Calculated properties

- Sc3RuCoAl3Ga (P-6, hexagonal): r2SCAN meta-GGA formation energy -0.62 eV/atom
- ordered TaW0.5Mo2.5N4 (P3m1, trigonal): HSE06 hybrid DFT formation energy -0.48 eV/atom
- ordered InGa0.5Al0.5O3 (R-3, rhombohedral): MS0 formation energy -2.07 eV/atom
- ordered TiBr0.5Cl1.5I (Pm, monoclinic): N12 (remark: doubtful: it includes the strain energy of another functional's geometry) formation energy -1.23 eV/atom